Within r²SCAN, Ba2CaZn3O3S3 (R3) (-1.5% biaxial strain in the (0001) plane) is found to have a strain energy E$_s$ of 3.659 meV/atom and a direction-averaged in-plane stress σ$_{ip}$ (positive for tension) of -2.008 GPa. ε1-copper germanide (+2% biaxial strain parallel to (010)) was studied in GGA-PBEsol (remark: doubtful), where its strain energy E$_s$ equals 5.287 meV/atom. Within r²SCAN, BaSiP2O8 (C2/m) (-1% uniaxial strain along [010]) is found to have a strain energy E$_s$ of 1.014 meV/atom and an axial stress under uniaxial loading (tensile positive) of -2.596 GPa. boron nitride (#216) (uniaxial strain ε = +1.2% along [001]) was studied in GGA-PBEsol, where its strain energy E$_s$ equals 1.703 meV/atom and its axial stress under uniaxial loading (tensile positive) equals 8.732 GPa. Within GGA-PBEsol, ScBiS$_2$ (#15) (uniaxial strain ε = -2.4% along [010]) (remark: doubtful) is found to have a strain energy E$_s$ of 2.924 meV/atom. CsKPdCl4 (Pmmm) (-1.5% biaxial strain in the (001) plane) was studied in PET-MAD-S 1.6 (machine-learned potential), where its strain energy E$_s$ equals 1.377 meV/atom and its direction-averaged in-plane stress σ$_{ip}$ (positive for tension) equals -0.462 GPa. ordered Al$_{1.5}$Ga$_{0.5}$CO (#42) (uniaxial strain ε = -1.6% along [010]) was studied in SCAN+rVV10, where its strain energy E$_s$ equals 2.120 meV/atom and its axial stress under uniaxial loading (tensile positive) equals -3.792 GPa. Within LDA, ordered NaMg$_{0.5}$Hg$_{0.5}$F$_3$ (#146) (uniaxial strain ∥ [1$\bar{1}$00]: +1%, transverse dimensions constant) is found to have a strain energy E$_s$ of 0.448 meV/atom and an axial stress under uniaxial loading (tensile positive) of 1.115 GPa.